Simulation summary

Formula; Case; Method; Remark; Bond length F-N [Å]; Height above the adsorbate-free surface's top heavy atom [Å]
clean wz-ZnO(10-10) surface; "F atom (in FN; bonded to N) of reacted NF3 (split into FN (on O) and 2 × F (on Zn)), surface coverage 0.75 nm⁻²"; r2SCAN+rVV10; other products may be lower; 1.43; 2.1